Task: estimate the r2SCAN result for orthorhombic Rh₃PdGe₂ (space group Pmc2₁).
Answer: Ge 4p orbital occupancy per atom 2.6 and EF-referenced center of mass of the occupied Ge 4p partial DOS -4.45 eV

Task: estimate the r2SCAN+rVV10 result for monoclinic Nb₂IrSe₆ (space group C2/m).
Answer: Ir 5d orbital occupancy per atom 7.7, EF-referenced center of mass of the occupied Ir 5d partial DOS -4.19 eV, Nb 4d orbital occupancy per atom 4.0, Se 4p orbital occupancy per atom 4.3 and EF-referenced center of mass of the occupied Se 4p partial DOS -3.92 eV